Simulation summary

Crystal; Symmetry; Case; Theory; Result
SrAg2Au2; I4/mmm, no. 139; -; MS-PBEl; density of electronic states g(E) within roughly 0.2 eV on either side of the Fermi level 0.385 states/eV per atom
Ti3S3Se2Te; R3, no. 146; at 1.5 gigapascals; GGA-PBEsol; density of electronic states g(E) within roughly 0.2 eV on either side of the Fermi level 0.331 states/eV per atom
Cu2Au; Immm; on the lattice of Pd2Au; AM05; "density of electronic states g(E) within roughly 0.2 eV on either side of the Fermi level 0.317 states/eV per atom; mean magnitude of the group velocity on the Fermi surface 9.389 10⁵ m/s"
La3YAs4; Cmmm, no. 65; -; r2SCAN meta-GGA; density of electronic states g(E) within roughly 0.2 eV on either side of the Fermi level 0.043 states/eV per atom